At the optB88-vdW//r2SCAN+rVV10 level, Mo(CO)6 adsorbed on a full inhibitor layer of pivalic acid (bound by tBuCOOH + NH2* → C5H9O2* + NH3; 3.4 per nm²), less one molecule per cell, on amorphous Si<sub>3</sub>N<sub>4</sub> with surface densities of 4.3 NH<sub>2</sub> and 4.3 NH per nm² (simulation cell cross-section 1.16 nm²) (remark: not checked against measurements; one patch of a glass that a learned potential made; the slab has a lower form) shows an energy of molecular adsorption, with negative values meaning bound of -0.81 eV.
At the rev-vdW-DF2//r2SCAN+rVV10 level, dicarbonyl(methylcyclopentadienyl)(nitrosyl)molybdenum adsorbed on a full inhibitor layer of bis(dimethylamino)dimethylsilane (bound by SiMe2(NMe2)2 + H* → SiC4H12N* + C2H7N; 1.8 per nm²), less one molecule per cell, on amorphous Al<sub>2</sub>O<sub>3</sub> surface bearing 7.2 OH groups per nm² (simulation cell cross-section 1.11 nm²) (remark: not checked against measurements; one patch of a glass that a learned potential made; the slab has a lower form) shows an energy of molecular adsorption, with negative values meaning bound of -0.88 eV.
According to optB88-vdW//r2SCAN+rVV10, H2 adsorbed on amorphous SiO2 with 4.1 OH per nm², carrying the product of O-H* + MoOCl4 → O-MoOCl3* + HCl (1.45 nm² cell) (remark: not checked against measurements; one patch of a glass that a learned potential made; the slab has a lower form) has an energy of molecular adsorption, with negative values meaning bound of -0.03 eV.
At the optB88-vdW//r2SCAN+rVV10 level, (dimethylamino)trimethylsilane adsorbed on amorphous MoO<sub>3</sub> with 4.1 OH/nm² (model of the native oxide on Mo) (simulation cell cross-section 1.46 nm²) (remark: not checked against measurements; a lower, reacted state exists; an electron probably moves on adsorption; one patch of a glass that a learned potential made; the adsorbed molecule is an ion) shows an energy of molecular adsorption, with negative values meaning bound of -1.09 eV.
According to HSE06-D3(BJ)//r2SCAN+rVV10, H2 adsorbed on hydroxylated monoclinic ZrO2(-111), with 4.5 bridging OH per nm², carrying the product of Mo(CO)6 → Mo(CO)5* + CO (simulation cell cross-section 1.33 nm²) (remark: not checked against measurements) has an energy of molecular adsorption, with negative values meaning bound of -0.22 eV.
According to r2SCAN+rVV10, MoO2Cl2 adsorbed on a full inhibitor layer of trimethoxy(propyl)silane (bound by Si(nPr)(OMe)3 → SiC6H15O3* + ½ H2; 1.8 per nm²) on bare platinum(111) (simulation cell cross-section 1.67 nm²) (remark: not checked against measurements) has an energy of molecular adsorption, with negative values meaning bound of -0.59 eV.
According to rev-vdW-DF2//r2SCAN+rVV10, WCl5 adsorbed on a full inhibitor layer of acetylacetone (enol) (bound by Hacac → C5H7O2* + ½ H2; 2.7 per nm²) on bare W(110) (1.48 nm² cell) (remark: not checked against measurements; the adsorbed precursor is ionized, so this holds only at about one per cell) has an energy of molecular adsorption, with negative values meaning bound of -0.87 eV.
According to optB88-vdW//r2SCAN+rVV10, H2 adsorbed on TiN(111), with a full layer of O in the places of the next N, and H on one O in three, carrying the product of O-H* + RuCp2 → O-Ru(C5H5)* + CpH (simulation cell cross-section 0.93 nm²) (remark: not checked against measurements) has an energy of molecular adsorption, with negative values meaning bound of -0.13 eV.
At the r2SCAN+rVV10 level, methylsilane adsorbed on amorphous HfO<sub>2</sub> surface bearing 6.7 OH groups per nm² (simulation cell cross-section 1.19 nm²) (remark: not checked against measurements; one patch of a glass that a learned potential made) shows an energy of molecular adsorption, with negative values meaning bound of -0.59 eV.
According to optB88-vdW//r2SCAN+rVV10, tetraisopropoxohafnium adsorbed on a full inhibitor layer of acetylacetone (enol) (bound by Hacac → C5H7O2* + ½ H2; 2.7 per nm²) on bare copper(111) (simulation cell cross-section 1.48 nm²) (remark: not checked against measurements; the inhibitors move aside, over an unknown barrier) has an energy of molecular adsorption, with negative values meaning bound of -1.25 eV.
At the RPBE//r2SCAN+rVV10 level, bis(ethylcyclopentadienyl)ruthenium adsorbed on bare Co(0001) (0.84 nm² cell) (remark: not checked against measurements; a lower, reacted state exists; crowded by its periodic images) shows an energy of molecular adsorption, with negative values meaning bound of 0.81 eV.
At the optB88-vdW//r2SCAN+rVV10 level, GeH4 adsorbed on Si<sub>0.5</sub>Ge<sub>0.5</sub>(100)-(2×1) with the dangling bond of each dimer atom saturated by one H (simulation cell cross-section 1.22 nm²) (remark: not checked against measurements; one random arrangement of the alloy) shows an energy of molecular adsorption, with negative values meaning bound of -0.27 eV.
According to optB88-vdW//r2SCAN+rVV10, MoO2Cl2 adsorbed on a full inhibitor layer of diethyl sulfide (bound by Et2S → C2H5S* + C2H5*; 2.6 per nm²) on bare Mo(110) (1.54 nm² cell) (remark: not checked against measurements; the inhibitors move aside, over an unknown barrier) has an energy of molecular adsorption, with negative values meaning bound of -3.49 eV.
According to optB88-vdW//r2SCAN+rVV10, MoF6 adsorbed on bare cubic TaN(100), distorted (simulation cell cross-section 1.54 nm²) (remark: not checked against measurements; a structure isn't fully relaxed; its electronic state is in doubt; the ideal slab's distortion is peculiar to this cell) has an energy of molecular adsorption, with negative values meaning bound of -5.11 eV.
At the optB88-vdW//r2SCAN+rVV10 level, bis(ethylcyclopentadienyl)ruthenium adsorbed on a full inhibitor layer of trimethoxy(propyl)silane (bound by Si(nPr)(OMe)3 → SiC6H15O3* + ½ H2; 1.9 per nm²) on bare Ru(0001) (1.57 nm² cell) (remark: not checked against measurements) shows an energy of molecular adsorption, with negative values meaning bound of -1.08 eV.
At the ωB97M-V//r2SCAN+rVV10 level, butanethiol adsorbed on NH<sub>2</sub>- and H-passivated Si(100)-(2×1) with one of each on every dimer and the NH<sub>2</sub> groups lined up on a single side of the row (simulation cell cross-section 1.18 nm²) (remark: not checked against measurements) shows an energy of molecular adsorption, with negative values meaning bound of -0.58 eV.